Simulation summary

compound, space group, functional, result
Co6Sc5Ta, "Immm, no. 71", DFT-r2SCAN, Ta–Co nearest-neighbor distance 2.61 angstrom; Sc–Co nearest-neighbor distance 2.67 angstrom
HfIr4Si3Y2, "P-4m2, no. 115", DFT-r2SCAN, Ir–Si nearest-neighbor distance 2.39 angstrom; Hf–Ir nearest-neighbor distance 2.60 angstrom; Y–Si nearest-neighbor distance 3.10 angstrom
Cu2Sc2Y, "Cmcm, no. 63", DFT-r2SCAN, Sc–Cu nearest-neighbor distance 2.71 angstrom; Y–Cu nearest-neighbor distance 2.94 angstrom
Sr2Pt2In, C2/c, DFT-r2SCAN, distance between nearest platinum atoms 2.69 angstrom; Pt–In nearest-neighbor distance 2.76 angstrom; Sr–Pt nearest-neighbor distance 3.21 angstrom